Relaxed structures from a DFT study of the gas-phase ligand exchange HfHCl3 + AlH3 → HfH2Cl2 + AlH2Cl

They can include metastable forms and fragments. Learned potentials proposed many of the starting structures.

The reactants' complex (1 Al, 3 Cl, 4 H and 1 Hf atoms, singlet), relaxed in ωB97X-D3(BJ):
9
pbc="F F F"
Hf 0.245 -0.469 0.877
Cl 2.535 -0.903 0.994
Cl -0.883 -2.502 1.078
Cl -0.327 0.845 2.718
H 0.323 -0.757 -1.205
Al -0.383 0.739 -1.382
H -0.754 1.454 -2.719
H 0.662 1.284 -0.208
H -1.417 0.309 -0.153
